Simulation summary

Crystal & Case & Theory & Remark & ¹⁷O quadrupolar coupling constant C_Q [MHz] & Quadrupolar asymmetry parameter η$_{Q}$ \\
\hline
InGaZnO$_{4}$ (amorphous, quench rate = 270 K/ps) & O atom (bonded to 3 In and 1 Zn; 3.90 Å from the defect) at an O vacancy holding two H (charge 0; as two H on metals; the missing O was bonded to 1 In, 1 Ga and 2 Zn; nearest metals Ga at 1.8 Å, Zn at 2.0 Å, In at 2.2 Å, Zn at 2.3 Å and In at 3.6 Å) & DFT-r2SCAN & such values missed their lab check; a learned potential made the glass & 2.40 & 0.69 \\